Simulation summary

reaction SiCl* → Cl* + Si* on Si-terminated tetragonal WSi2(112) precovered with 14.5 Si per nm², 1.24 nm² of surface per periodic cell / rev-vdW-DF2 (remark: the surface itself rearranges; the search may have missed a lower arrangement of the layer) / Si-Cl bond length in the transition state (breaking bond): 2.57 Å / magnitude of the TS imaginary frequency with the slab atoms held fixed: 52 cm-1 / q$_{Bader}$(ads) at the TS: -0.62 e / ZPE(TS) − ZPE(reactant state): -0.01 eV
dissociation of adsorbed SiCl$_3$CH$_3$ into adsorbed SiCl$_2$CH$_3$ and Cl on Si/Ti-terminated C54 TiSi$_2$(131) (a < b < c setting) / rev-vdW-DF2 / Si-Cl bond length in the transition state (breaking bond): 2.22 Å / magnitude of the TS imaginary frequency with the slab atoms held fixed: 122 cm-1 / q$_{Bader}$(ads) at the TS: -0.31 e / ZPE(TS) − ZPE(reactant state): -0.02 eV